Simulation summary

At the MACE-MPA-0 (machine-learned potential) level, CdGa$_{4}$MgO$_{8}$ (F-43m) shows a heat of formation of -2.03 eV/atom.